When Ga3PBi2 (space group P4/mmm, No. 123) is calculated with MS-PBEl, the cell volume per atom is 22.3 Å³/atom.

We ran MACE-MPA-0 (machine-learned potential) on KOsAlH6 (space group P312, No. 149) and found that its cell volume per atom is 11.7 Å³/atom.